Simulation summary

According to PBEsol on HSE06 geometries, a Cr_Ga center in cubic gallium arsenide (charge -1, spin 2, about Cs symmetry, nucleus: As with 3 Ga at 2.41 to 2.44 Å and 1 Cr at 2.48 Å, 2.48 Å from the atom with the most spin) has an arsenic-75 quadrupolar coupling constant CQ of -64.7 MHz and a spin density integrated over the atom's Voronoi cell of -0.042 electrons.